Simulation summary

Formula  Symmetry  Case  Method  Remark  Result
Si2N2O  Cmc21  B on Si's site, charge -1, C1 symmetry  RPBE at r2SCAN's lattice  -  bond length B-O (at the defect) 1.493 Å
MgO  -  B-B pair (B_{Mg}–B_{Mg}), charge 0, C2 symmetry  PBEsol at r2SCAN's lattice  the structure may be metastable in r2SCAN  bond length B-O (the shortest at the defect) 1.499 Å; bond length B-O (the 2nd shortest at the defect) 1.500 Å
4H-SiC  -  B-O pair (B_{C}–O_{i}), 4H polytype, charge +1, Cs symmetry  DFT-r2SCAN  -  bond length B-O (at the defect) 1.382 Å; net spin moment 0 μB
wurtzite BeO  P63mc  B on Be's site next to a vacancy of Be, charge +1, C1 symmetry  HSE06 at r2SCAN's lattice  -  bond length B-O (the shortest at the defect) 1.428 Å